Calculated properties

Within r2SCAN meta-GGA, Ga-site Si at the Ga core of the 90° Lomer dislocation in cubic GaP (space group #216) (Burgers vector 1/2⟨110⟩, line along ⟨110⟩, glide plane (001), core structure: 5/7 ring, one defect per 15.4 Å of line) (remark: the crystal between the cell's cores is strongly sheared) is found to have a distance from Si to its nearest atom (at the core, charge +1) of 2.20 Å, a Löwdin charge of Si (at the core, charge +1) of 0.48 e, a distance of its best site from the core's centre (charge +1) of 4.4 Å and an excess Voronoi volume of its best site in the clean core (charge +1) of -10.6 %.